gaseous TaEt2 | ωB97M-V//PBE0-D3(BJ) | energy of the quartet relative to the doublet: 32.2 kJ/mol
gaseous Co(iPrCp)2 | r2SCAN-D4//PBE0-D3(BJ) (remark: a ground state's spin is unsure) | energy of the quartet relative to the doublet: 62.9 kJ/mol